First-principles data

1. ScCuAl [P-62m]: PBEsol, fully quasi-harmonic PBEsol orientation-averaged coefficient of linear thermal expansion α at 300 K in the full quasiharmonic approximation 12.0 ppm/K
2. Sm2ThAlC [P4/mmm]: DFT (PBEsol) PBEsol orientation-averaged coefficient of linear thermal expansion α at 300 K in the full quasiharmonic approximation 5.1 ppm/K, PBEsol percentage of the other modes' thermal expansion cancelled at 300 K by phonons that stiffen on expansion 17 %, absolute value of the average CLTE at 300 K, calculated with PBEsol 5.0 ppm/K
3. rock-salt scandium antimonide [Fm-3m]: PBEsol, fully quasi-harmonic PBEsol orientation-averaged coefficient of linear thermal expansion α at 300 K in the full quasiharmonic approximation 11.2 ppm/K
4. SrAu4Cd2 [I4/mmm]: DFT (PBEsol) PBEsol orientation-averaged coefficient of linear thermal expansion α at 300 K in the full quasiharmonic approximation 22.6 ppm/K, PBEsol percentage of the other modes' thermal expansion cancelled at 300 K by phonons that stiffen on expansion 0.0 %, mismatch between the PBEsol mean linear thermal expansion coefficient at 300 K and 21 × 10⁻⁶ K⁻¹ 2.0 ppm/K
5. otavite (cadmium carbonate): DFT (PBEsol) PBEsol orientation-averaged coefficient of linear thermal expansion α at 300 K in the full quasiharmonic approximation 8.6 ppm/K, fraction of the positive contribution to thermal expansion canceled by modes with negative Grüneisen parameters at 300 K (PBEsol) 6 % [experiment: linear thermal expansion coefficient = -5.6 10⁻⁶/K (otavite, along a, 293 to 593 K)]
6. Zr5CdPb3 [P63/mcm]: DFT (PBEsol) PBEsol orientation-averaged coefficient of linear thermal expansion α at 300 K in the full quasiharmonic approximation 10.9 ppm/K, PBEsol percentage of the other modes' thermal expansion cancelled at 300 K by phonons that stiffen on expansion 0.0 %
7. Tm2AlGe2 [P4/mbm]: DFT (PBEsol) PBEsol orientation-averaged coefficient of linear thermal expansion α at 300 K in the full quasiharmonic approximation 15.9 ppm/K, PBEsol percentage of the other modes' thermal expansion cancelled at 300 K by phonons that stiffen on expansion 0.0 %, mismatch between the PBEsol mean linear thermal expansion coefficient at 300 K and 21 × 10⁻⁶ K⁻¹ 6.4 ppm/K
8. LaCuSi [P63/mmc]: DFT (PBEsol) PBEsol orientation-averaged coefficient of linear thermal expansion α at 300 K in the full quasiharmonic approximation 10.3 ppm/K, PBEsol percentage of the other modes' thermal expansion cancelled at 300 K by phonons that stiffen on expansion 4 %